Calculations on the CH₃OH* fragmentation step giving CH₃* + OH* on a CoSi(100) slab with an Co/Si mixed termination with rev-vdW-DF2 yield a dTS(C-O), breaking bond of 2.10 angstrom, a magnitude of the TS imaginary frequency with the slab atoms held fixed of 388 cm⁻¹, a q_Bader(ads) at the TS of -0.48 e and a zero-point energy correction to the forward activation energy of -0.16 eV.

Calculations on the surface reaction COH_ads → OH_ads + C_ads at the Al-terminated (110) surface of Al₃Ta with rev-vdW-DF2 yield a dTS(C-O), breaking bond of 1.79 angstrom, a magnitude of the TS imaginary frequency with the slab atoms held fixed of 310 cm⁻¹, a q_Bader(ads) at the TS of -2.46 e and a zero-point energy correction to the forward activation energy of -0.03 eV.